Calculations on a Zn atom (bonded to 4 O; 3.72 Å from the defect) at interstitial H (charge -1; as a hydroxyl; nearest metals Ga at 2.5 Å, Zn at 2.5 Å, In at 2.6 Å, In at 2.6 Å and Zn at 3.3 Å) in amorphous InGaZnO4 (cooled at 3 K/ps) with r2SCAN (remark: such values missed their lab check; a learned potential made the glass; it may ionize in a larger cell; metals trap two of the electrons, and in HSE06 such forms are almost never as stable as charge +1) yield a ⁶⁷Zn NMR quadrupolar coupling parameter C_Q of 16.0 MHz and a η (EFG) of 0.38.